Computed values

formula  symmetry  case  experiment  functional  result
Si$_7$C  P3m1  uniaxial strain ∥ [11$\bar{2}$0]: -1.6%  -  DFT-PBE  cell volume per atom 17.7 A^3/atom
Cu$_3$MnO$_3$  P4$_2$/mnm  -  -  PBE+U  maximum atom-resolved spin moment 3.920 Bohr magnetons
hexagonal Na$_3$Sb  -  [1$\bar{1}$00] axis strained by +3%, remaining dimensions unchanged  Na3Sb (hexagonal, Na3As type, P63/mmc): band gap 1.1 eV (n-type)  HSE06@PBE  calculated energy gap 0.95 eV
SnO  Pmn21  -  SnO (tetragonal, P4/nmm): density 6.446 g/cm³ (273 K)  rVV10  unit cell dimension a 3.410 Å; unit cell dimension b 5.887 Å; lattice parameter c 3.927 Å; ρ 5.676 g/cc; average distance from each atom to its closest neighbor 2.167 Å